DFT results

At the DD-PBE0 level, an interstitially incorporated O2 molecule in amorphous indium-zinc oxide (In:Zn molar ratio of 1:1) (remark: a learned potential made the glass; not checked against measurements, and a related check on crystals missed; the sites that gave a value needn't be typical) shows a standard deviation of the (0/-1) charge transition level across sites adjacent to voids of 0.35 eV.

According to RPBE//rev-vdW-DF2, cyclo[C(O)CHCHCHCHCHCHCH](ads) on Cu(111) (remark: the same calculation in rev-vdW-DF2 missed its lab check) has a formation energy w.r.t. H2O(g) + CH4(g) + H2(g) of 12.94 eV.

At the r²SCAN+rVV10 level, polar orthorhombic (Pca21) ZrO2 with Sn on 25% of the cation sites (cell relaxed to zero stress, single Zr24Sn8O64 SQS, all units switched together via the tetragonal structure) shows an average displacement of the anions with respect to the cations of 0.425 Å and an effective charge of an anion over its travel of -1.90 e.

According to HSE, interstitial C (C_i) diffusion in rock salt MgO (path: the lowest for long-range travel, charge +4) (remark: not checked against measurements) has a barrier height for migration of 2.73 eV, a migration volume (positive if pressure raises the barrier) of 5.0 Å³, a minimum ∂Em/∂ε_biax over orientations, (001) plane, tensile strain positive of -294 meV/%, a maximum ∂Em/∂ε_biax over orientations, (001) plane, tensile strain positive of 41 meV/%, a lower limit over orientations of the slope of hopping barrier versus tensile strain, uniaxial loading along [110] of -211 meV/% and a largest (most positive) strain coefficient of the migration energy among orientations, under uniaxial tension along [110] of 24 meV/%.